Simulation summary

In2Ga3BN6 [P-6] by rev-vdW-DF2 (remark: doubtful: the cell and its end members may not have kept one structure) -> energy of mixing ΔE_mix (reference states: InB2N3 and InGa2N3, both in space group P63/mcm) 80.56 meV atom⁻¹